According to r²SCAN, Ru4HfTiSi4 (space group P4/mmm) has a volume per atom of 15.2 Å^3/atom.